DFT results

Calculations on ScVP [P4/nmm] with DFT-r2SCAN yield a ΔEf of -1.18 eV atom⁻¹. With r2SCAN+rVV10, we obtain for YLaK2S4 [#10] a ΔEf of -2.19 eV atom⁻¹. With r2SCAN+rVV10, we obtain for Be2K3Cl8 [#166] a ΔEf of -1.84 eV atom⁻¹. Calculations on ZrZnSr2Se5 [#36] with r2SCAN+rVV10 yield a ΔEf of -1.75 eV atom⁻¹. Calculations on BiLaSr2O6 [#148] with DFT-r2SCAN yield a ΔEf of -2.58 eV atom⁻¹. With r2SCAN+rVV10, we obtain for ScBi2Rb3S6 [#12] a ΔEf of -1.29 eV atom⁻¹. Calculations on Rh3Hf2Sc [#123] with DFT-r2SCAN yield a ΔEf of -0.95 eV atom⁻¹. With DFT-r2SCAN, we obtain for LiNaSiF6 [#149] a ΔEf of -3.37 eV atom⁻¹. With DFT-r2SCAN, we obtain for Au2AgPt [#65] a ΔEf of -0.05 eV atom⁻¹. With DFT-r2SCAN, we obtain for NpErSrO6 [#163] a ΔEf of -3.21 eV atom⁻¹. With r2SCAN+rVV10, we obtain for C5H2Br2S3 [#14] a ΔEf of 0.19 eV atom⁻¹. Calculations on GaY3S [#11] with r2SCAN+rVV10 yield a ΔEf of -1.20 eV atom⁻¹.